Zn4S3Se (space group Amm2), neutral Se vacancy, 48-atom cell, from the pure elements by r2SCAN -> energy of formation 3.61 eV
anti-bixbyite Be₃P₂ by PET-OMAD-S (machine-learned potential) -> ΔEf -0.25 eV atom⁻¹
In3AlGa2N6 (space group P31m) by PBE+D3(BJ) (remark: doubtful: it includes the strain energy of another functional's geometry) -> mixing energy relative to InGaN₂ and InAlN₂ in the P3m1 structure -1.248 meV/atom
In₂Al₄Ga₂As₅N₃ (space group #6) by r2SCAN -> D_calc 4.970 g cm⁻³, avg. NN distance rNN 2.134 Å, a 6.248 Å, b-axis lattice constant 3.711 Å, c lattice constant 12.88 Å, lattice parameter β (conventional cell) 90.16 deg
TiMo₂CrB₄ (space group #38), neutral vacant molybdenum site, 24-atom simulation cell by PBE -> average outward displacement of the defect's nearest neighbors -0.022 Å, largest host-atom relaxation distance 0.069 Å
hexagonal Na₃Bi (0001) (space group #194), d_slab = 19.3 Å by PBEsol -> electron affinity 2.81 eV
Ag3Rh (space group Pm-3m) by PET-OMat-S (machine-learned potential) -> mixing energy relative to Rh and Ag in the Fm3̄m structure 207.1 meV/atom
HfZr₅N₆ (space group #2), lead substituting for zirconium (site 2 of 3), 1 in every 10 substituted by PBE (remark: doubtful: it includes the strain energy of another functional's geometry) -> substitution energy E_sub 6.62 eV